DFT results

[GGA-PBEsol] Co2NiSi6 [Immm]: D(E) averaged from about 0.2 eV below to about 0.2 eV above EF = 0.208 states/eV per atom